compound & space group & system & theory & remark & highest zone-center phonon frequency [cm-1] \\
\hline
IrNbGe & P-42m, #111 & - & DFT (PBEsol) & without LO-TO splitting & 287 \\
InAu6Ca2 & Fm-3m, #225 & - & PET-MAD-S 1.6 (machine-learned potential) & without LO-TO splitting & 189 \\
Fe4Co2PdNi & Amm2 & - & PET-OMat-S (machine-learned potential) & without LO-TO splitting & 292 \\
SiHBr3 & P6_3, #173 & pressurized to 8 GPa & HSE06+D3 & without LO-TO splitting & 2396 \\
HgK2SiTe4 & I-42m, #121 & - & PET-MAD-S 1.6 (machine-learned potential) & without LO-TO splitting & 335 \\
CoLu3O & R-3c, #167 & - & PET-OMat-S (machine-learned potential) & without LO-TO splitting & 377 \\
Ni7Cu2 & P-31m & - & MEAM (force field) & without LO-TO splitting & 278 \\
Ti7Pt & Fm-3m, #225 & - & GFN1-xTB (tight binding) & without LO-TO splitting & 325 \\